Simulation summary

Task: estimate the optB88-vdW//rev-vdW-DF2 result for CH$_3$CH(CH$_3$)OH(ad) → CH$_3$CH(CH$_2$)OH(ad) + H(ad) on Cp/Ir(111) (Cp precoverage 1.9 × 10¹⁴ cm⁻²) (surface cell area 1.61 nm²) (remark: the same calculation in rev-vdW-DF2 missed its lab check on clean surfaces' barriers; the layer has a lower arrangement that the search missed; it binds differently on the clean surface; the clean surface's cell may differ in width).
Answer: coverage-induced shift of the transition-state energy from its clean-surface value, both relative to the gas phase 0.24 eV

Task: estimate the RPBE//rev-vdW-DF2 result for the reaction SiHCl$_3$* → SiHCl$_2$* + Cl* on Si-terminated tetragonal MoSi$_2$(112) precovered with 4.0 PF$_3$ per nm² (surface cell area 1.24 nm²) (remark: the layer has a lower arrangement that the search missed; the search may have missed a lower arrangement of the layer; only an estimate, as no saddle converged; it binds differently on the clean surface).
Answer: coverage-induced shift of the transition-state energy from its clean-surface value, both relative to the gas phase 0.72 eV

Task: estimate the rev-vdW-DF2 result for the SiH$_3$CH$_3$* → SiH$_2$CH$_3$* + H* step on a CoSi(100) slab with Co/Si termination and 1.3 iPr-amd per nm² already adsorbed (1.56 nm² cell, iPr-amd: N,N'-diisopropylacetamidinate) (remark: this method missed its lab check on clean surfaces' barriers; the clean surface's cell may differ in width).
Answer: coverage-induced shift of the transition-state energy from its clean-surface value, both relative to the gas phase 0.07 eV

Task: estimate the r2SCAN+rVV10//rev-vdW-DF2 result for the reaction SiH3Cl* → SiH2Cl* + H* on Ni/Si-terminated NiSi(111) precovered with 8.6 CO per nm² (1.16 nm² cell) (remark: the same calculation in rev-vdW-DF2 missed its lab check on clean surfaces' barriers; the surface itself rearranges; the clean surface's value is doubtful; it binds differently on the clean surface).
Answer: coverage-induced shift of the transition-state energy from its clean-surface value, both relative to the gas phase 0.80 eV

Q: What does r2SCAN+rVV10//rev-vdW-DF2 give for the reaction CoCp(CO)2* → Co(CO)2* + (Cp)* on Si-terminated CoSi2(111) precovered with 8.1 H per nm² (surface cell area 1.49 nm²) (remark: the same calculation in rev-vdW-DF2 missed its lab check on clean surfaces' barriers; the layer has a lower arrangement that the search missed; DFT didn't follow the whole path; it binds differently on the clean surface; the clean surface's value is doubtful)?
A: The coverage-induced shift of the transition-state energy from its clean-surface value, both relative to the gas phase is 0.34 eV.

Task: estimate the r2SCAN+rVV10//rev-vdW-DF2 result for the reaction RuCl4* + H* → RuCl3* + HCl* on Al-terminated RuAl(100) precovered with 16.7 H per nm² (1.07 nm² cell) (remark: the same calculation in rev-vdW-DF2 missed its lab check on clean surfaces' barriers; the barrier may be too high, as the path starts above the reactants' lowest state; the layer rearranges into a higher form than its reference, and a lower one may exist; only an estimate, as no saddle converged; the clean surface's value is doubtful; further bonds break past the saddle).
Answer: coverage-induced shift of the transition-state energy from its clean-surface value, both relative to the gas phase 0.75 eV

Q: What does rev-vdW-DF2 give for the elementary step BH$_3$* + F* ⟶ BH$_2$* + HF* on F-precovered Ru(0001) at 11.8 F per nm² (surface cell area 1.02 nm²) (remark: this method missed its lab check on clean surfaces' barriers; only an estimate, as no saddle converged; it binds differently on the clean surface)?
A: The coverage-induced shift of the transition-state energy from its clean-surface value, both relative to the gas phase is 2.97 eV.

Q: What does r2SCAN+rVV10//rev-vdW-DF2 give for the reaction Rh(EtCp)(chd)* → Rh(cyclo[CH2CHCHCHCHCH])(EtCp)* + H* on Rh(211) precovered with 7.9 NH per nm² (1.78 nm² cell, chd: 1,3-cyclohexadiene) (remark: the same calculation in rev-vdW-DF2 missed its lab check on clean surfaces' barriers; the slab's lower magnetic state isn't used; it binds differently on the clean surface)?
A: The coverage-induced shift of the transition-state energy from its clean-surface value, both relative to the gas phase is 4.08 eV.

Task: estimate the RPBE//rev-vdW-DF2 result for I loss from SiH$_2$I$_2$* to give SiH$_2$I* and I* on the Si-terminated (10$\bar{1}$2) facet of TaSi$_2$ already carrying 7.9 Br adatoms per nm² (surface cell area 1.53 nm²) (remark: the layer has a lower arrangement that the search missed; the surface itself rearranges; the layer rearranges into a higher form than its reference, and a lower one may exist; may include a further rebuilding of the surface; only an estimate, as no saddle converged; it binds differently on the clean surface).
Answer: coverage-induced shift of the transition-state energy from its clean-surface value, both relative to the gas phase 3.96 eV

Q: What does rev-vdW-DF2 give for the reaction ScCp2Cl* → ScCp2* + Cl* on Al/Sc-terminated Al3Sc(111) precovered with 6.9 Cl per nm² (surface cell area 2.03 nm²) (remark: this method missed its lab check on clean surfaces' barriers; the barrier may be too high, as the path starts above the reactants' lowest state)?
A: The coverage-induced shift of the transition-state energy from its clean-surface value, both relative to the gas phase is 0.88 eV.

Task: estimate the rev-vdW-DF2 result for the dissociation of adsorbed Rh(CH$_2$CHCH$_2$)(CO)$_2$ into adsorbed Rh(CH$_2$CHCH)(CO)$_2$ and adsorbed H on the Si-terminated (011) surface of MnP-type RhSi (b < a < c setting) precovered with 7.6 I per nm² (surface cell area 1.58 nm²) (remark: this method missed its lab check on clean surfaces' barriers; the layer rearranges into a higher form than its reference, and a lower one may exist; only an estimate, as no saddle converged; it binds differently on the clean surface).
Answer: coverage-induced shift of the transition-state energy from its clean-surface value, both relative to the gas phase 3.54 eV

Task: estimate the r2SCAN+rVV10//rev-vdW-DF2 result for SiH$_3$Cl* dissociation to SiH$_3$* + Cl* on the (111) face of Si-terminated NiSi$_2$ carrying 7.8 CO per nm² (surface cell area 1.15 nm²) (remark: the same calculation in rev-vdW-DF2 missed its lab check on clean surfaces' barriers; the layer has a lower arrangement that the search missed; the surface itself rearranges; counts from the reactant's rearranged layer; the top may be too high, as its layer is in a higher form than the reactant's; the layer is metastable; it binds differently on the clean surface).
Answer: coverage-induced shift of the transition-state energy from its clean-surface value, both relative to the gas phase 0.61 eV

Task: estimate the optB88-vdW//rev-vdW-DF2 result for Ti(C$_6$H$_6$)$_2$* → Ti(C$_6$H$_6$)* + C$_6$H$_6$* on C54-TiSi$_2$(111) (Si-terminated) with 5.5 I/nm² preadsorbed (surface cell area 1.82 nm²) (remark: the same calculation in rev-vdW-DF2 missed its lab check on clean surfaces' barriers; DFT didn't follow the whole path; it binds differently on the clean surface; the clean surface's value is doubtful).
Answer: coverage-induced shift of the transition-state energy from its clean-surface value, both relative to the gas phase -0.69 eV

Task: estimate the rev-vdW-DF2 result for the reaction SiH2I2* → SiHI2* + H* on Si-terminated Mo3Si(110) precovered with 7.4 Br per nm² (1.35 nm² cell) (remark: this method missed its lab check on clean surfaces' barriers; the layer rearranges into a higher form than its reference, and a lower one may exist; only an estimate, as no saddle converged; it binds differently on the clean surface).
Answer: coverage-induced shift of the transition-state energy from its clean-surface value, both relative to the gas phase 2.23 eV

Q: What does rev-vdW-DF2 give for the reaction H2O* → OH* + H* on Mo(110) precovered with 8.9 Cl per nm² (1.12 nm² cell) (remark: this method missed its lab check on clean surfaces' barriers; the barrier may be too high, as the path starts above the reactants' lowest state; the layer rearranges into a higher form than its reference, and a lower one may exist; it binds differently on the clean surface)?
A: The coverage-induced shift of the transition-state energy from its clean-surface value, both relative to the gas phase is 1.16 eV.

Q: What does optB88-vdW//rev-vdW-DF2 give for Al(CH$_3$)$_2$Cl* → Al(CH$_3$)$_2$* + Cl* on Al-terminated θ-CuAl$_2$(001) with 6.8 I/nm² preadsorbed (surface cell area 1.46 nm²) (remark: the same calculation in rev-vdW-DF2 missed its lab check on clean surfaces' barriers; the saddle has no imaginary mode on a rigid slab; the surface itself rearranges; it binds differently on the clean surface)?
A: The coverage-induced shift of the transition-state energy from its clean-surface value, both relative to the gas phase is 0.98 eV.

Q: What does RPBE//rev-vdW-DF2 give for the reaction SiH3CH3* → CH3* + SiH3* on Si-terminated PtSi(011) (axes b < a < c) precovered with 6.3 Cl per nm² (1.58 nm² cell) (remark: only an estimate, as no saddle converged; it binds differently on the clean surface)?
A: The coverage-induced shift of the transition-state energy from its clean-surface value, both relative to the gas phase is 1.49 eV.

Q: What does r2SCAN+rVV10//rev-vdW-DF2 give for the reaction Ni(CH2CHCH2)(Cp)* → Ni(CH2CHCH)(Cp)* + H* on Al/Ni-terminated NiAl(110) precovered with 22.4 Ni per nm² (surface cell area 0.94 nm²) (remark: the same calculation in rev-vdW-DF2 missed its lab check on clean surfaces' barriers; the surface itself rearranges; may include the slab's own magnetism; the layer rearranges into a higher form than its reference, and a lower one may exist; the clean surface was searched harder than the layer; only an estimate, as no saddle converged; it binds differently on the clean surface)?
A: The coverage-induced shift of the transition-state energy from its clean-surface value, both relative to the gas phase is -3.11 eV.

Q: What does RPBE//rev-vdW-DF2 give for OH(ads) → H(ads) + O(ads) on Al/Rh-terminated RhAl(110) with a preadsorbed O coverage of 8.9 nm⁻² (surface cell area 1.01 nm²) (remark: the barrier may be too high, as the path starts above the reactants' lowest state; the surface itself rearranges; the layer rearranges into a higher form than its reference, and a lower one may exist; may include a further rebuilding of the surface)?
A: The coverage-induced shift of the transition-state energy from its clean-surface value, both relative to the gas phase is 0.46 eV.

Q: What does optB88-vdW//rev-vdW-DF2 give for the reaction H2* → 2 H* on Ni-terminated δ-Ni2Si(100) (axes b < a < c) precovered with 13.4 Si per nm² (surface cell area 1.05 nm²) (remark: the same calculation in rev-vdW-DF2 missed its lab check on clean surfaces' barriers; it binds differently on the clean surface)?
A: The coverage-induced shift of the transition-state energy from its clean-surface value, both relative to the gas phase is 0.80 eV.

Q: What does r2SCAN+rVV10//rev-vdW-DF2 give for the reaction Si2H6* + Cl* → SiH3SiH2* + HCl* on Si-terminated IrSi(011) (axes b < a < c) precovered with 8.9 Cl per nm² (1.57 nm² cell) (remark: the same calculation in rev-vdW-DF2 missed its lab check on clean surfaces' barriers; it binds differently on the clean surface)?
A: The coverage-induced shift of the transition-state energy from its clean-surface value, both relative to the gas phase is 1.58 eV.

Task: estimate the RPBE//rev-vdW-DF2 result for the reaction TiI4* → TiI3* + I* on Al-terminated γ-TiAl(110) precovered with 8.8 H per nm² (1.37 nm² cell) (remark: it binds differently on the clean surface; DFT didn't follow the whole path; the clean surface's value is doubtful).
Answer: coverage-induced shift of the transition-state energy from its clean-surface value, both relative to the gas phase -1.45 eV

Task: estimate the rev-vdW-DF2 result for the surface reaction HBr(a) → Br(a) + H(a) over Al-terminated Al$_3$Ta(110) precovered by Br at 7.2 per nm² (surface cell area 1.4 nm²) (remark: this method missed its lab check on clean surfaces' barriers; the layer has a lower arrangement that the search missed; the surface itself rearranges; may include a further rebuilding of the surface; the saddle is mainly another motion than the bond's breaking).
Answer: coverage-induced shift of the transition-state energy from its clean-surface value, both relative to the gas phase 0.31 eV

Q: What does r2SCAN+rVV10//rev-vdW-DF2 give for AlCl2F* → AlCl2* + F* on Al/Ir-terminated IrAl(110) with 11.7 F/nm² preadsorbed (A = 1.02 nm²) (remark: the same calculation in rev-vdW-DF2 missed its lab check on clean surfaces' barriers; the layer has a lower arrangement that the search missed; the surface itself rearranges; the layer rearranges into a higher form than its reference, and a lower one may exist; may include a further rebuilding of the surface; only an estimate, as no saddle converged; the clean surface's value is doubtful)?
A: The coverage-induced shift of the transition-state energy from its clean-surface value, both relative to the gas phase is 0.74 eV.

Q: What does optB88-vdW//rev-vdW-DF2 give for adsorbed NbBr$_5$ reacting with adsorbed H to give adsorbed NbBr$_4$ plus adsorbed HBr on the Si-terminated (10$\bar{1}$2) surface of NbSi$_2$ precovered with 9.8 H per nm² (surface cell area 1.53 nm²) (remark: the same calculation in rev-vdW-DF2 missed its lab check on clean surfaces' barriers; the barrier may be too high, as the path starts above the reactants' lowest state; the saddle has no imaginary mode on a rigid slab; the layer rearranges into a higher form than its reference, and a lower one may exist; the clean surface's value is doubtful)?
A: The coverage-induced shift of the transition-state energy from its clean-surface value, both relative to the gas phase is 1.72 eV.

Q: What does RPBE//rev-vdW-DF2 give for Al(CH$_3$)$_2$Cl* dissociation to Al(CH$_3$)$_2$* + Cl* on the (110) face of Al-terminated Al$_3$Ti carrying 8.6 CH$_3$ per nm² (surface cell area 1.4 nm²) (remark: the layer has a lower arrangement that the search missed; the saddle has no imaginary mode on a rigid slab; the surface itself rearranges; the layer rearranges into a lower form than its reference; the layer is metastable; a reactant or product has no intact minimum; the clean surface's value is doubtful)?
A: The coverage-induced shift of the transition-state energy from its clean-surface value, both relative to the gas phase is 5.12 eV.